{"compound": "the reaction BH3* + F* → BH2* + HF* on Ru(0001) precovered with 11.8 F per nm²", "system": "1.02 nm² cell", "method": "optB88-vdW//rev-vdW-DF2", "remark": "the same calculation in rev-vdW-DF2 missed its lab check on clean surfaces' barriers; only an estimate, as no saddle converged; it binds differently on the clean surface", "transition-state energy relative to that on the clean surface, both referenced to the gas phase [eV]": 2.94}
{"compound": "cleavage of Si3H8* into SiH3SiH2SiH2* and H* on the (111) face of Ni/Si-terminated NiSi predosed with 1.3 iPr-amd per square nanometre", "system": "1.54 nm² cell, iPr-amd: N,N'-diisopropylacetamidinate", "method": "r²SCAN+rVV10//rev-vdW-DF2", "remark": "the same calculation in rev-vdW-DF2 missed its lab check on clean surfaces' barriers; getting through the layer probably has a higher barrier; the clean surface's cell may differ in width; the top lies below the separated reactants or products", "transition-state energy relative to that on the clean surface, both referenced to the gas phase [eV]": 0.17}
{"compound": "the reaction Ir(EtCp)(CO)2* → Ir(CO)2* + (EtCp)* on Ir(111) precovered with 5.6 CO per nm²", "system": "1.61 nm² cell", "method": "RPBE//rev-vdW-DF2", "remark": "it binds differently on the clean surface", "transition-state energy relative to that on the clean surface, both referenced to the gas phase [eV]": 1.79}
{"compound": "SiH(CH3)3(a) → SiH(CH3)2(a) + CH3(a) on oxygen-precovered molybdenum (110) at 10.7 O nm⁻²", "system": "supercell area of 1.12 nm²", "method": "RPBE//rev-vdW-DF2", "remark": "the layer has a lower arrangement that the search missed; a lower path, on which other bonds change too, may exist; the clean surface's value is doubtful; further bonds break past the saddle", "transition-state energy relative to that on the clean surface, both referenced to the gas phase [eV]": 0.59}